Crystal; Symmetry; System; observed; Functional; Remark; Energy of formation [eV/atom]
NbLa₃O₇; Cmcm; -; -; SevenNet-0+D3(BJ) (machine-learned potential); -; -3.38
Si4SnGe3; P-43m; -; -; PET-OMAD-S (machine-learned potential); -; 0.07
TiMoS4; Cm; sheet, 1 layer; -; PET-MAD-S 1.6 (machine-learned potential); doubtful: it includes the strain energy of another functional's geometry; -1.12
AgCoY₂Sb₂; R3m; -; -; r2SCAN meta-GGA; doubtful: it includes the strain energy of another functional's geometry; -0.72
La2NiS4; I4/mmm; -; -; PW91; doubtful: it includes the strain energy of another functional's geometry; -1.55
SnGeSi22; P1; -; -; PET-OMAD-S (machine-learned potential); -; 0.02
In₃SbAs₂; Cmc2₁; -; -; r2SCAN meta-GGA; doubtful: it includes the strain energy of another functional's geometry; -0.33
Si₅C₇; P1; -; -; PET-MAD-S 1.6 (machine-learned potential); -; 0.80
Pb3GeSSe2Te; -; sheet; -; SevenNet-l3i5 (machine-learned potential); -; -0.39
rhombohedral tungsten disulphide; -; -; WS2 (P63/mmc): formation enthalpy -62 kcal/mol (298 K); r2SCAN meta-GGA; doubtful: it includes the strain energy of another functional's geometry; -0.93
CdYKAs₂; Cmc2₁; -; -; PET-MAD-S 1.6 (machine-learned potential); -; -0.91
Pt₂Ti₂GeSi; R3m; -; -; optB86b-vdW; doubtful: it includes the strain energy of another functional's geometry; -0.89